Q: What does rev-vdW-DF2//r²SCAN+rVV10 give for the reaction WF5* → WF4* + F* (further dissociation; following WF6 → WF5* + F*; the grafted W is bonded to two O of the surface) on uncovered monoclinic ZrO₂(-111) (lateral cell area of 1.33 nm²) (remark: not checked against measurements)?
A: The activation barrier is 0.42 eV and the reverse barrier is 0.51 eV.

Task: estimate the r²SCAN+rVV10 result for the ligand transfer Cl* + CF3COOH → CF3COO* + HCl, which hands CF3COO to a top Co atom (originally bonded to 5 Cl) on (10-14) surface of CoCl₂ (A = 1.49 nm² per surface cell) (remark: this method missed its lab check on barriers; a lower path may exist).
Answer: activation barrier (from the adsorbed state) 0.86 eV, transition-state energy (relative to the separated reactants) -0.02 eV, reverse barrier (from the adsorbed products) 0.08 eV and overall barrier (largest rise from any state to a later one, desorption included) 1.13 eV

Task: estimate the HSE06-D3(BJ)//r²SCAN+rVV10 result for the reaction O-H* + Fe(iPr-amd)2 → O-Fe(iPr-amd)* + HiPr-amd (first ligand exchange; iPr-amd = N,N'-diisopropylacetamidinato) on hydroxylated (0001) surface of α-Al₂O₃ with a bridging OH density of 15.3 nm⁻² (lateral cell area of 1.37 nm²) (remark: r2SCAN+rVV10 missed its lab check on barriers; crowded by its periodic images).
Answer: activation barrier (from the adsorbed state) 0.34 eV, transition-state energy (relative to the separated reactants) -1.18 eV and reverse barrier (from the adsorbed products) 0.41 eV

Q: What does r²SCAN+rVV10 give for the reaction O-H* + In(acac)3 → O-In(acac)2* + Hacac (first ligand exchange) on (101)-oriented alpha-cristobalite SiO₂ with a silanol number of 4.9 OH/nm2 (all single silanols) (lateral cell size 1.63 nm²) (remark: this method missed its lab check on barriers; a higher saddle may lie on the way)?
A: The activation barrier (from the adsorbed state) is 0.32 eV, the transition-state energy (relative to the separated reactants) is -1.23 eV, the reverse barrier (from the adsorbed products) is 0.28 eV and the overall barrier (largest rise from any state to a later one, desorption included) is 1.06 eV.